Relaxed structures from a DFT study of Rh on Mg's site in MgO (Fm-3m)

They can include metastable forms, forms that only their symmetry keeps from distorting, and reference structures, such as a clean host or a free molecule. Many lattices were held, and may come from another functional. Learned potentials proposed many of the starting structures, and made any amorphous part.

A supercell with the defect (79 Mg, 80 O and 1 Rh atoms, net moment 1 μB), relaxed in HSE06:
160
Lattice="4.2038 8.4076 -8.4076 8.4076 8.4076 4.2038 8.4076 -8.4076 4.2038" pbc="T T T"
Mg 4.204 6.325 -6.281
O 6.3 6.311 -6.304
Mg 8.406 6.308 -6.304
Mg 6.286 8.407 -6.281
O 8.404 8.408 -6.304
Mg 8.406 10.507 -6.304
O 8.409 2.097 -4.206
Mg 10.509 2.101 -4.205
O 2.102 4.204 -4.204
Mg 4.203 4.202 -4.199
O 6.306 4.201 -4.204
Mg 8.408 4.2 -4.206
O 10.513 4.199 -4.206
O 4.203 6.29 -4.177
Mg 6.303 6.304 -4.196
O 8.408 6.301 -4.206
Mg 10.509 6.304 -4.206
O 6.318 8.408 -4.18
Mg 8.407 8.408 -4.203
O 10.51 8.408 -4.206
O 8.408 10.514 -4.206
Mg 10.509 10.511 -4.206
O 10.513 12.616 -4.206
Mg 6.306 0 -2.102
O 8.411 0 -2.102
Mg 10.528 0 -2.078
O 2.096 2.095 -2.102
Mg 4.201 2.097 -2.102
O 6.306 2.098 -2.102
Mg 8.411 2.097 -2.102
O 10.515 2.095 -2.101
Mg 12.611 2.082 -2.077
O 14.707 2.096 -2.1
O 4.201 4.194 -2.095
Mg 6.306 4.198 -2.102
O 8.41 4.194 -2.108
Mg 10.513 4.198 -2.102
O 12.612 4.199 -2.102
Mg 14.71 4.201 -2.1
O 6.306 6.299 -2.102
Mg 8.41 6.295 -2.111
O 10.513 6.301 -2.11
Mg 12.612 6.304 -2.102
O 14.713 6.305 -2.102
Mg 6.306 8.408 -2.102
O 8.413 8.408 -2.115
Mg 10.517 8.408 -2.112
O 12.616 8.408 -2.108
Mg 14.713 8.408 -2.105
Mg 8.409 10.52 -2.111
O 10.513 10.514 -2.11
Mg 12.612 10.511 -2.102
O 14.713 10.51 -2.102
Mg 10.513 12.617 -2.102
O 12.612 12.616 -2.102
Mg 14.71 12.614 -2.1
O 12.611 0 -1.922
Mg 8.41 8.408 -0.061
Mg 6.307 -2.103 0.001
O 8.407 -2.103 0.001
Mg 10.51 -2.102 0.01
Rh 0 0 0
O 2.123 0 0.001
Mg 4.217 0 0.002
O 6.307 0 0.001
Mg 8.408 0 0.005
O 10.494 0 0.027
Mg 2.102 2.101 0.001
O 4.202 2.097 0.002
Mg 6.307 2.103 0.001
O 8.407 2.103 0.001
Mg 10.51 2.102 0.01
O 12.61 2.117 0.027
Mg 14.711 2.103 0.008
Mg 4.203 4.2 0.002
O 6.305 4.201 0
Mg 8.409 4.202 -0.005
O 10.509 4.204 0
Mg 12.61 4.205 0.005
O 14.714 4.207 0
Mg 16.815 4.208 -0.002
Mg 6.308 6.304 -0.008
O 8.409 6.29 -0.026
Mg 10.509 6.306 -0.01
O 12.612 6.305 -0.001
Mg 14.712 6.305 -0.001
O 16.817 6.31 -0.003
Mg 18.917 6.307 -0.001
O 10.525 8.408 -0.027
Mg 12.611 8.408 -0.005
O 14.712 8.408 -0.001
Mg 16.802 8.408 -0.002
O 18.896 8.408 -0.001
Mg 10.509 10.509 -0.01
O 12.612 10.51 -0.001
Mg 14.712 10.51 -0.001
Mg 12.609 0 0.061
O 8.408 8.408 1.922
O 4.204 -4.204 2.102
Mg 6.309 -4.207 2.1
O 8.407 -4.209 2.102
Mg 10.505 -4.209 2.102
O 6.306 -2.103 2.102
Mg 8.407 -2.103 2.102
O 10.506 -2.107 2.11
Mg 12.61 -2.112 2.111
Mg 6.306 0 2.105
O 8.403 0 2.108
Mg 10.502 0 2.111
O 12.606 0 2.115
O 6.306 2.103 2.102
Mg 8.407 2.103 2.102
O 10.506 2.106 2.11
Mg 12.609 2.112 2.111
O 14.713 2.109 2.102
O 4.204 4.204 2.102
Mg 6.308 4.206 2.1
O 8.407 4.209 2.102
Mg 10.505 4.209 2.102
O 12.609 4.213 2.108
Mg 14.713 4.209 2.102
O 16.818 4.214 2.095
O 6.312 6.311 2.1
Mg 8.408 6.325 2.077
O 10.503 6.313 2.101
Mg 12.608 6.311 2.102
O 14.713 6.309 2.102
Mg 16.818 6.311 2.102
O 18.923 6.313 2.102
Mg 10.49 8.408 2.078
O 12.608 8.408 2.102
O 8.408 -6.288 4.204
Mg 8.408 -4.192 4.204
O 10.506 -4.209 4.206
O 8.408 -2.103 4.204
Mg 10.51 -2.104 4.206
O 12.611 -2.106 4.206
Mg 8.408 0 4.204
O 10.509 0 4.206
Mg 12.612 0 4.203
O 14.701 0 4.18
O 8.408 2.103 4.204
Mg 10.51 2.104 4.206
O 12.611 2.106 4.206
Mg 14.715 2.103 4.196
O 16.816 2.117 4.177
Mg 8.408 4.192 4.204
O 10.506 4.209 4.206
Mg 12.611 4.208 4.206
O 14.713 4.207 4.204
Mg 16.816 4.205 4.199
O 8.408 6.288 4.204
Mg 10.51 6.307 4.205
O 12.609 6.311 4.206
Mg 12.613 -2.1 6.303
O 12.615 0 6.304
Mg 14.733 0 6.281
Mg 12.613 2.1 6.304
O 14.719 2.096 6.304
Mg 16.815 2.083 6.281
